First-principles data

1. clean TiN(100), reaction Ru(cymene)(chd) → Ru(cymene)* + chd* (Ru(cymene)(chd) = (1,3-cyclohexadiene)(p-cymene)ruthenium) at a full inhibitor layer of bis(dimethylamino)dimethylsilane (bound by SiMe2(NMe2)2 → SiC4H12N* + C2H6N*; 1.1 per nm²), less one molecule per cell,, 10 Pa gas pressure, 1.78 nm² cell: transition-state theory on r²SCAN+rVV10 (remark: not checked against measurements; with estimated vibrations) log₁₀ of the net reaction rate per surface site (s⁻¹) at 150 °C, side reactions ignored -2.1, log₁₀ of the net reaction rate per surface site (s⁻¹) at 250 °C, side reactions ignored -1.9, log₁₀ of the net reaction rate per surface site (s⁻¹) at 350 °C, side reactions ignored -1.9
2. amorphous HfO2 with 6.7 OH per nm², reaction Hf(NMe2)4 → HfC8H24N4(H)* (in which the surface's O-H bond parts, with what it took from the surface in brackets; Hf(NMe2)4 = tetrakis(dimethylamido)hafnium) at a full inhibitor layer of butyltrihydroxysilane (bound by Si(nBu)(OH)3 + OH* → SiC4H11O3* + H2O; 4.2 per nm²), 1.19 nm² cell: optB88-vdW//r²SCAN+rVV10 (remark: not checked against measurements; one patch of a glass that a learned potential made; the reference layer relaxed to a lower form) ΔE, separated reactants → adsorbed products -1.28 eV
3. amorphous SiO2 with 4.1 OH per nm², reaction O-H* + HfCl4 → O-HfCl3* + HCl at a full inhibitor layer of octylphosphonic acid (bound by OctPO3H2 + OH* → PC8H18O3* + H2O; 4.1 per nm²), less one molecule per cell,, 1.45 nm² cell: rev-vdW-DF2//r²SCAN+rVV10 (remark: not checked against measurements; one patch of a glass that a learned potential made; the reference layer relaxed to a lower form; the slab has a lower form) ΔE, separated reactants → adsorbed products -0.94 eV, reaction energy from the separated reactants to the separated products -0.85 eV